DFT results

Crystal; Space group; Case; Functional; Remark; Result
α-quartz SiO2; P3221; S on O's site; HSE06; -; "zero-phonon line for electron capture in charge state +1 6.28 eV; relaxation energy E_rel (electron capture, initial charge +1) 1.09 eV; ⟨ħω⟩ (e⁻ capture, initial q = +1) 89 meV; Huang–Rhys factor (lower bound) for electron capture in the +1 charge state 12.2; classical barrier for nonradiative electron capture in the +1 charge state 6.21 eV; peak emission energy E_em for electron capture at charge +1 (if radiative) 5.19 eV"
surface reaction TaNCl3(ads) → TaCl3(ads) + N(ads) on ε-TaN(10-11) with N termination; -; -; harmonic transition-state theory on r²SCAN+rVV10//rev-vdW-DF2; "the same calculation in rev-vdW-DF2 missed its lab check on barriers; the saddle is mainly another motion than the bond's breaking"; "lg(k_fwd/s⁻¹) at 200 °C -7.2; lg(k_fwd/s⁻¹) at 300 °C -3.8; lg(k_fwd/s⁻¹) at 400 °C -1.4; log10 of the reverse reaction rate per site in s⁻¹ at unit coverages and 300 °C 4.3"
fluorite-type PtGa2; #225; at the r2SCAN equilibrium geometry; PBEsol + Boltzmann transport with a constant mean free path; not checked against measurements; "[ρ(B) − ρ(0)]/ρ(0) (orbital, B ⊥ J, mean of three axes, Bλ = 100 T nm) 0.45 %; [ρ(B) − ρ(0)]/ρ(0) (orbital, B ⊥ J, mean of three axes, Bλ = 1000 T nm) 16 %; three-axis-averaged longitudinal orbital magnetoresistance at Bλ = 100 T·nm 0.29 %; three-axis-averaged longitudinal orbital magnetoresistance at Bλ = 1000 T·nm 9.9 %"
amorphous InGaZnO4 surface at a coverage of 6.9 OH per nm²; -; "surface Ga atom (bonded to 4 O, and to N of the adsorbate; 0.8 Å below the adsorbate-free surface's top heavy atom; one of 2 alike) beside intact adsorbed ZrCp(NMe2)3, at a coverage of 0.86/nm²"; r²SCAN ΔSCF on r²SCAN+rVV10 geometries; "its lab check passed, but had no case like this; one small patch, and a learned potential made the glass; the surface is metastable, as it has a lower form; its calibration, in a metal, may not carry over; at best metastable, as a reacted form is lower"; Ga 2p3/2 core-electron binding energy (CEBE) from the adsorbate-free substrate's vacuum level on a scale anchored to one measured line 1121.95 eV
hydroxylated monoclinic HfO2(001) (bridging OH density 7.6 nm⁻²); -; band of the symmetric C-H stretch of CH3 bonded to Si (3 modes per cell) at the reacting site after the step O-H* + SiMe3(NMe2) → O-SiMe3* + HNMe2, lateral cell size 1.1 nm²; r²SCAN+rVV10; "such values missed their lab check in r2SCAN+rVV10; the product may have lower forms"; "harmonic frequency ω of the band's lowest-frequency mode 3004 cm⁻¹; harmonic frequency ω of the band's highest-frequency mode 3010 cm⁻¹"
chlorine abstraction from adsorbed Al(Me-amd)Cl by the aluminum/scandium-terminated (111) face of Al3Sc to leave Al(Me-amd) and Cl on the surface; -; Me-amd: N,N'-dimethylacetamidinate; rev-vdW-DF2; this method puts whole depositions too far uphill; ΔE_rxn (species adsorbed separately) 0.23 eV
NH2(ads) on Rh(111); -; simulation cell of 1.01 nm² in the surface plane; rev-vdW-DF2; at best metastable in rev-vdW-DF2; "work function at a coverage of 12.9 per nm² 3.56 eV; mean Bader charge per adsorbate at 12.9 per nm² -0.29 e"
the reaction CCC(C)CCHC(C)O* → CCC(C)CCHCO* + C* on Ru(10-11); -; -; r²SCAN+rVV10//rev-vdW-DF2; not checked against measurements; ΔE_rxn (species adsorbed separately) -0.86 eV
gas-phase dissociative electron attachment e⁻ + CoCp(NH3) → Co(NH3) + Cp⁻; -; -; B2GP-PLYP-D3(BJ)//ωB97X-D3(BJ); "not checked against measurements; a ground state's spin is unsure"; thermochemical onset at 0 K 2.12 eV
Si0.5Ge0.5(100), with OH on each dimer's Si and H on its Ge, on alternate sides of the row, after replacing 3.3 OH per nm² by F; -; reaction OH(surface) + HF(g) → F(surface) + H2O(g), lateral cell area of 1.23 nm²; r²SCAN+rVV10; "this method missed its lab check on metals; one random arrangement of the alloy"; "average reaction energy from zero to this coverage -0.40 eV; mean reaction energy between 2.4 nm⁻² and this coverage -0.39 eV"
*CH2NH → *CHNH + *H on the Ni/Si-terminated NiSi(111) facet; -; -; harmonic transition-state theory on r²SCAN+rVV10//rev-vdW-DF2; the same calculation in rev-vdW-DF2 missed its lab check on barriers; "lg(k_fwd/s⁻¹) at 200 °C 5.5; lg(k_fwd/s⁻¹) at 300 °C 6.9; lg(k_fwd/s⁻¹) at 400 °C 7.9; log10 of the reverse reaction rate per site in s⁻¹ at unit coverages and 300 °C 6.5; log10 of the probability of reaction per surface impingement from the gas at 300 °C 0.0"
the gas-phase reaction Ti(nPr)4 → Ti(nPr)3 + nPr; -; -; ωB97M-V//PBE0-D3(BJ); -; "bond dissociation enthalpy at 298 K 244.5 kJ/mol; reaction Gibbs free energy at 298 K and 1 bar 188 kJ/mol; reaction Gibbs free energy at 500 K and 1 bar 148 kJ/mol; reaction Gibbs free energy at 700 K and 1 bar 108 kJ/mol"
bare Si(100), with buckled dimers (p(2×2)); -; "etch step (*Si)2(*SiF)SiF → the surface without it + SiF2(g) (SiF2 leaving, with its neighbour's F; once the site has reacted with 1 F2), 1.18 nm² cell"; r²SCAN+rVV10; "this method missed its lab check on desorption; for the first to leave a perfect terrace; its electronic state is in doubt; other bonds change too"; desorption energy of the volatile product 1.83 eV
Rh self-diffusion along the coincidence interface of Rh(111) with Ti(0001); -; CSL-type match of 16:13 surface cells, in-plane rotation 13.9°, Ti strain 1.6% and 1.6%; PBEsol; "the same calculation in r2SCAN missed its lab check; an idealized interface; metastable, as the host can rebuild around the defect; the defect probably lies lower away from the interface"; self-interstitial formation energy in Rh 0.47 eV
AlCl3 adsorbed on the clean In0.5Ga0.5As(110) surface; -; molecular adsorption, coverage 0.69 nm⁻²; r²SCAN+rVV10; "this method missed its lab check; the alloy is an ordered stand-in; counts from the monomer, though the vapour can be largely dimers"; binding energy to the surface (negative if bound) -2.18 eV
GeH4 on hydroxylated h-La2O3(0001) (10.0 OH/nm²); -; molecular adsorption, coverage 0.83 nm⁻²; rev-vdW-DF2//r²SCAN+rVV10; "not checked against measurements; one of several forms of this termination; the surface is metastable, as it has a lower form"; binding energy to the surface (negative if bound) -0.26 eV
amorphous Si3N4 with 4.3 NH2 and 4.3 NH per nm²; -; "reaction [C6H4N3]* + Hf(NMe2)4 → NMe2* + [C6H4N3]Hf(NMe2)3 (Hf(NMe2)4 = tetrakis(dimethylamido)hafnium) at a full inhibitor layer of benzotriazole (bound by benzotriazole + NH2* → C6H4N3* + NH3; 3.4 per nm²), less one molecule per cell,, 1.16 nm² cell"; ωB97M-V//r²SCAN+rVV10; "not checked against measurements; its edge-sharing tetrahedra may be unusually reactive; one patch of a glass that a learned potential made; the slab has a lower form"; "reaction energy with the products still adsorbed, referenced to the separated reactants -1.85 eV; reaction energy to the fully separated products, referenced to the separated reactants -0.80 eV"
4H-SiC; P63mc; Cu on Si's site, 4H polytype, charge +1, spin 1, on the hexagonal site of Si, about C1 symmetry, nucleus: Cu with 4 C at 2.00 to 2.02 Å, part of the defect, 2.01 Å from the atom with the most spin; DD-PBE0 on HSE06 geometries; "transition-metal guests' couplings missed their lab check; the orbital term is left out, and may be large"; anisotropic part (A∥ − A_iso)/2 of the ⁶³Cu hyperfine interaction -42.8 MHz
aqueous half-reaction [Ni(OH)3(H2O)3] + H⁺ + e⁻ ⇌ [Ni(OH)2(H2O)4]; -; -; r²SCAN-D4/SMD//B3LYP-D4 with 12 explicit outer waters; the method's mean absolute error on like measurements is 0.30 V; standard reduction potential on the SHE scale 1.34 V
the aqueous cleavage of the Si-N bond of Si(NH2)3-NHSiH3 (a cluster model of silicon nitride) by NH3; -; 3 further explicit waters, etchant at 1 mol/L, associative path; ωB97M-V/SMD//B3LYP-D4; "this method missed its lab check; ωB97M-V's Si-N barriers are far below those from measured etch rates"; "gas-phase ΔE_el part of the activation Gibbs energy at 25 °C 126.8 kJ/mol; continuum solvation contribution to ΔG‡ at 25 °C -91.4 kJ/mol; ΔZPVE term in ΔG‡ (25 °C) 12.0 kJ/mol; thermal enthalpy term ΔH‡_therm of the Gibbs energy of activation at 25 °C -8.6 kJ/mol; ΔG‡ − ΔH‡ at 25 °C (entropic term, −TΔS‡) 71.0 kJ/mol"
regular Hf-O bond near the interface of HfO2/nitrided SiO2 on Si(001); -; 1.1 Å into the amorphous SiO2 from interface 2, the first interface of SiO2 with HfO2, total charge 0, reaction: Hf-O + H2O → Hf-OH + H-O; HISS; "one path at one site in one model; the end is hardly a minimum; not checked against measurements"; energy of reaction (final minus initial state) 2.18 eV
gaseous TaCl3(NH2); -; name: amidotrichlorotantalum; ωB97M-V//ωB97X-D3(BJ); -; "Ta 5d character of the vertically ionized orbital 70 %; Cl 3p character of the vertically ionized orbital 19 %; vacated-MO fraction outside the free atoms' occupied AO shells (vertical ionization) 6 %; hole-orbital RMS radius (vertical ionisation) 1.6 angstrom"
bare Mo(110) surface; -; reaction Mo(NtBu)2(NMe2)2 → Mo(NtBu)(NMe2)2* + NtBu* (Mo(NtBu)2(NMe2)2 = bis(tert-butylimido)bis(dimethylamido)molybdenum), lateral cell area: 1.54 nm²; optB88-vdW//r²SCAN+rVV10; not checked against measurements; reaction energy with the products still adsorbed, referenced to the separated reactants -5.50 eV
solid Ga(C9H21Sb)(tBu)3 (C9H21Sb has SMILES C[CH](C)[Sb]([CH](C)C)[CH](C)C); -; crystal of discrete molecules packed in P21/c, 4 f.u. in the primitive cell; r²SCAN+rVV10//rev-vdW-DF2; the same calculation in rev-vdW-DF2 missed its lab check on differences between like compounds; "sublimation energy at 0 K without ZPE 139.3 kJ/mol; enthalpy of sublimation at 298 K, estimated as the static sublimation energy minus 2RT 134.3 kJ/mol"